Calculated properties

| formula | case | method | remark | result |
|---|---|---|---|---|
| an isolated pair of neutral N and Ir atoms | lowest electronic state found, relative to the separate atoms | scalar-relativistic CCSD(T) | not checked against measurements; lacks spin-orbit coupling, which matters here | energy relative to the separated atoms at R = 0.8 Å 134.4 eV; energy relative to the separated atoms at R = 0.9 Å 73.33 eV; energy relative to the separated atoms at R = 1 Å 38.63 eV; energy relative to the separated atoms at R = 1.1 Å 18.44 eV; energy relative to the separated atoms at R = 1.2 Å 6.630 eV; energy relative to the separated atoms at R = 1.3 Å -0.109 eV |
| single gas-phase pair of neutral Si and Se atoms | lowest-energy state found, with respect to the isolated atoms | scalar-relativistic PBE0 | not checked against measurements | energy relative to the separated atoms at R = 0.2 Å 9021.6 eV; energy relative to the separated atoms at R = 0.25 Å 5632.9 eV; energy relative to the separated atoms at R = 0.3 Å 3658.7 eV; energy relative to the separated atoms at R = 0.35 Å 2477.8 eV; energy relative to the separated atoms at R = 0.4 Å 1750.3 eV; energy relative to the separated atoms at R = 0.45 Å 1284.1 eV |
| an isolated pair of neutral Mg and Ag atoms | lowest electronic state found, relative to the separate atoms | scalar-relativistic LDA | not checked against measurements | energy relative to the separated atoms at R = 1.8 Å 1.776 eV; energy relative to the separated atoms at R = 2 Å -0.127 eV; energy relative to the separated atoms at R = 2.2 Å -0.948 eV; energy relative to the separated atoms at R = 2.4 Å -1.228 eV |
| single gas-phase pair of neutral Al and Zn atoms | lowest-energy state found, with respect to the isolated atoms | scalar-relativistic CCSD(T) | not checked against measurements | energy relative to the separated atoms at R = 0.2 Å 7449.2 eV; energy relative to the separated atoms at R = 0.25 Å 4717.8 eV; energy relative to the separated atoms at R = 0.3 Å 3082.7 eV; energy relative to the separated atoms at R = 0.35 Å 2090.6 eV; energy relative to the separated atoms at R = 0.4 Å 1458.3 eV; energy relative to the separated atoms at R = 0.45 Å 1045.3 eV |
| an isolated pair of neutral Nb and Re atoms | lowest electronic state found, relative to the separate atoms | scalar-relativistic CCSD(T) | not checked against measurements; less sure, as one determinant describes the pair poorly | energy relative to the separated atoms at R = 0.9 Å 367.3 eV; energy relative to the separated atoms at R = 1 Å 217.8 eV |
| an isolated pair of neutral S and Pb atoms | lowest electronic state found, relative to the separate atoms | scalar-relativistic Hartree-Fock | not checked against measurements; lacks spin-orbit coupling, which matters here | energy relative to the separated atoms at R = 1.6 Å 11.59 eV; energy relative to the separated atoms at R = 1.8 Å 2.750 eV; energy relative to the separated atoms at R = 2 Å -0.957 eV; energy relative to the separated atoms at R = 2.2 Å -2.078 eV |
| single gas-phase pair of neutral Li and Kr atoms | lowest-energy state found, with respect to the isolated atoms | scalar-relativistic LDA | not checked against measurements | energy relative to the separated atoms at R = 2.4 Å 0.102 eV; energy relative to the separated atoms at R = 2.6 Å 0.033 eV; energy relative to the separated atoms at R = 2.8 Å -0.001 eV; energy relative to the separated atoms at R = 3 Å -0.020 eV; energy relative to the separated atoms at R = 3.25 Å -0.034 eV |
| an isolated pair of neutral Li and N atoms | lowest electronic state found, relative to the separate atoms | scalar-relativistic ωB97M-V | not checked against measurements | energy relative to the separated atoms at R = 0.05 Å 4502.4 eV; energy relative to the separated atoms at R = 0.07 Å 2905.1 eV; energy relative to the separated atoms at R = 0.1 Å 1772.6 eV; energy relative to the separated atoms at R = 0.125 Å 1274.4 eV; energy relative to the separated atoms at R = 0.15 Å 955.8 eV; energy relative to the separated atoms at R = 0.2 Å 577.2 eV |
| single gas-phase pair of neutral Fe and Ni atoms | lowest-energy state found, with respect to the isolated atoms | scalar-relativistic ωB97M-V | not checked against measurements | energy relative to the separated atoms at R = 1.2 Å 24.62 eV; energy relative to the separated atoms at R = 1.3 Å 15.12 eV; energy relative to the separated atoms at R = 1.4 Å 8.826 eV; energy relative to the separated atoms at R = 1.5 Å 4.830 eV; energy relative to the separated atoms at R = 1.6 Å 2.405 eV; energy relative to the separated atoms at R = 1.8 Å 0.150 eV |
| single gas-phase pair of neutral Ru and Ir atoms | lowest-energy state found, with respect to the isolated atoms | scalar-relativistic CCSD(T) | not checked against measurements; lacks spin-orbit coupling, which matters here | energy relative to the separated atoms at R = 1.1 Å 145.0 eV; energy relative to the separated atoms at R = 1.2 Å 86.30 eV; energy relative to the separated atoms at R = 1.3 Å 50.35 eV; energy relative to the separated atoms at R = 1.4 Å 28.39 eV; energy relative to the separated atoms at R = 1.5 Å 15.09 eV; energy relative to the separated atoms at R = 1.6 Å 7.164 eV |
| single gas-phase pair of neutral Tc and Os atoms | lowest-energy state found, with respect to the isolated atoms | scalar-relativistic CCSD(T) | not checked against measurements; lacks spin-orbit coupling, which matters here; less sure, as one determinant describes the pair poorly | energy relative to the separated atoms at R = 1.8 Å -1.048 eV |
| an isolated pair of neutral Ru and Pd atoms | lowest electronic state found, relative to the separate atoms | scalar-relativistic ωB97M-V | not checked against measurements | energy relative to the separated atoms at R = 1.4 Å 29.23 eV; energy relative to the separated atoms at R = 1.5 Å 17.86 eV; energy relative to the separated atoms at R = 1.6 Å 10.58 eV; energy relative to the separated atoms at R = 1.8 Å 3.259 eV; energy relative to the separated atoms at R = 2 Å -0.046 eV; energy relative to the separated atoms at R = 2.2 Å -1.071 eV |
| an isolated pair of neutral Co and Se atoms | lowest electronic state found, relative to the separate atoms | scalar-relativistic MP2 | not checked against measurements; less sure, as one determinant describes the pair poorly | energy relative to the separated atoms at R = 0.9 Å 166.0 eV; energy relative to the separated atoms at R = 1.8 Å -0.858 eV; energy relative to the separated atoms at R = 2 Å -2.290 eV |
| single gas-phase pair of neutral S and Sc atoms | lowest-energy state found, with respect to the isolated atoms | scalar-relativistic Hartree-Fock | not checked against measurements | energy relative to the separated atoms at R = 0.15 Å 11596.1 eV; energy relative to the separated atoms at R = 0.2 Å 6654.2 eV; energy relative to the separated atoms at R = 0.25 Å 4252.0 eV; energy relative to the separated atoms at R = 0.3 Å 2897.2 eV; energy relative to the separated atoms at R = 0.35 Å 1983.4 eV; energy relative to the separated atoms at R = 0.4 Å 1400.8 eV |
| single gas-phase pair of neutral Cr and In atoms | lowest-energy state found, with respect to the isolated atoms | scalar-relativistic MP2 | not checked against measurements | energy relative to the separated atoms at R = 1.5 Å 20.62 eV; energy relative to the separated atoms at R = 1.6 Å 13.77 eV; energy relative to the separated atoms at R = 1.8 Å 5.876 eV; energy relative to the separated atoms at R = 2 Å 2.142 eV; energy relative to the separated atoms at R = 2.2 Å 0.294 eV; energy relative to the separated atoms at R = 2.4 Å -0.353 eV |
| single gas-phase pair of neutral Zn and Tc atoms | lowest-energy state found, with respect to the isolated atoms | scalar-relativistic r2SCAN | not checked against measurements | energy relative to the separated atoms at R = 0.3 Å 8201.4 eV; energy relative to the separated atoms at R = 0.35 Å 5517.7 eV; energy relative to the separated atoms at R = 0.4 Å 3817.4 eV; energy relative to the separated atoms at R = 0.45 Å 2730.8 eV; energy relative to the separated atoms at R = 0.5 Å 2011.0 eV; energy relative to the separated atoms at R = 0.6 Å 1062.3 eV |